Calculated properties

At the HSE06 level, S_Ga defect in a free-standing GaS monolayer (remark: not checked against measurements) shows a formation energy when neutral (from α-S and solid Ga) of 3.39 eV, a formation energy of the neutral defect under Ga-rich conditions of 4.94 eV and a formation energy of the neutral defect under S-rich conditions of 1.84 eV.

According to HSE06, Nb on W's site in free-standing monolayer WS2 (2H) under 2% biaxial compression (remark: depends on the cell's size; a lower bound, as the guest's own compounds aren't counted; not checked against measurements) has an E_form of the neutral defect, W-rich, Nb reference: bcc bulk of -0.34 eV and an E_form of the neutral defect, S-rich, Nb reference: bcc bulk of -3.04 eV.

At the r2SCAN+rVV10 level, O on S's site beside a vacancy of S in the same plane in free-standing monolayer 2H-MoS2 (remark: not checked against measurements) shows a neutral formation energy with elemental references O2 gas and α-sulfur of 1.59 eV.

According to rev-vdW-DF2, Ge substituting for Se in free-standing monolayer 2H-WSe2 (remark: not checked against measurements) has a formation energy when neutral (from diamond-structure Ge and solid Se) of 3.04 eV.

At the HSE06 level, As_S defect in a free-standing 1T-HfS2 monolayer (remark: not checked against measurements) shows an E_form of the neutral defect relative to elemental solid As and α-S of 3.21 eV.

At the r2SCAN+rVV10 level, In adatom on free-standing monolayer h-BN (remark: not checked against measurements) shows an E_f(q = 0), referenced to bulk In of 2.32 eV.

At the r2SCAN+rVV10 level, monolayer puckered SnSe (free-standing) containing S_Se (remark: a lower bound, as the guest's own compounds aren't counted; not checked against measurements) shows a neutral defect formation energy under Sn-rich conditions, with μ_S referenced to α-S of -0.74 eV and a neutral defect formation energy under Se-rich conditions, with μ_S referenced to α-S of -0.09 eV.

According to HSE06, the Au adatom defect in free-standing monolayer GaSe (remark: not checked against measurements) has a formation energy of the neutral defect relative to bulk fcc Au of 2.50 eV.

At the rev-vdW-DF2 level, Sb_S defect in a free-standing 1T-SnS2 monolayer (remark: not checked against measurements) shows an E_form of the neutral defect relative to elemental solid Sb and α-S of 2.12 eV.

According to r2SCAN+rVV10, single Se adatom on a freestanding 1T-ZrSe2 monolayer (remark: depends on the cell's size; not checked against measurements) has an E_f(q = 0), referenced to bulk Se of 0.77 eV, a formation energy of the neutral defect under Zr-rich conditions of 3.01 eV and a formation energy of the neutral defect under Se-rich conditions of 0.77 eV.

According to r2SCAN+rVV10, Cr on Mo's site beside a vacancy of Se in free-standing monolayer 2H-MoSe2 (remark: a lower bound, as the guest's own compounds aren't counted; not checked against measurements) has an E_form of the neutral defect, Mo-rich, Cr reference: bcc bulk of 2.54 eV and an E_form of the neutral defect, Se-rich, Cr reference: bcc bulk of 1.52 eV.

According to HSE06, an adatom of S on the Se face on free-standing monolayer WSSe (Janus 2H) (remark: the same atoms are lower as another defect; not checked against measurements) has a neutral formation energy referenced to α-S of 1.52 eV.

At the rev-vdW-DF2 level, Cr_Mo with an adjacent Te vacancy in freestanding single-layer 2H-MoTe2 (remark: a lower bound, as the guest's own compounds aren't counted; not checked against measurements) shows an E_form of the neutral defect, Mo-rich, Cr reference: bcc bulk of 2.72 eV and an E_form of the neutral defect, Te-rich, Cr reference: bcc bulk of 2.46 eV.

According to rev-vdW-DF2, Mn_Zr defect in a free-standing 1T-ZrS2 monolayer (remark: a lower bound, as the guest's own compounds aren't counted; not checked against measurements) has a neutral defect formation energy under Zr-rich conditions, with μ_Mn referenced to α-Mn of 3.74 eV and a neutral defect formation energy under S-rich conditions, with μ_Mn referenced to α-Mn of -0.96 eV.

According to r2SCAN+rVV10, P_Se defect in a free-standing 1T-HfSe2 monolayer (remark: depends on the cell's size; not checked against measurements) has a formation energy when neutral (from black P and solid Se) of 2.18 eV.

At the HSE06 level, an interstitial of Ni within the atomic layer of free-standing single-layer InSe (remark: a hybrid suits the metal reservoir poorly; not checked against measurements) shows a formation energy of the neutral defect relative to bulk fcc Ni of 0.93 eV.